Calculated properties

We ran DFT-r2SCAN on Zr3Pt4Sb4 in I-42m, no. 121 and found that its density ρ is 10.03 g/cm³ and its crystal binding energy relative to isolated atoms is 5.56 eV per atom.

When Ti4Fe5Sb4 in P-43m, no. 215 is calculated with DFT-r2SCAN, the density ρ is 7.37 g/cm³, the energy relative to the most stable decomposition products is 69 meV/atom, the crystal binding energy relative to isolated atoms is 4.30 eV per atom and the DOS at the Fermi level is 0.48 per eV per atom.